First-principles data

At the MACE-MPA-0 (machine-learned potential) level, Pt4Zn (space group I4/m) (remark: without LO-TO splitting) shows a top optical phonon of 154 cm-1.
According to PET-OMat-S (machine-learned potential), Cs2Te5 (space group C2/m) (remark: without LO-TO splitting) has a top optical phonon of 169 cm-1.
According to HISS, LaNRh2Si2 (space group I4/mmm) (remark: without LO-TO splitting) has a top optical phonon of 1006 cm-1.
At the DFT-PBEsol level, delafossite YCuO2 (space group R-3m) (+2.4% biaxial strain in the (0001) plane) (remark: without LO-TO splitting) shows a top optical phonon of 667 cm-1.